Simulation summary

## BaTiO<sub>3</sub>-based perovskite alloy with 2 Na on the Ba sublattice and 2 Nb on the Ti sublattice per 8 formula units, single quasi-random supercell, zero stress
HSE06 on r2SCAN+rVV10 geometries results
remark: not checked against measurements
total energy relative to the perovskite end members (0.75 BaTiO<sub>3</sub> + 0.25 NaNbO<sub>3</sub>): 60.7 meV per formula unit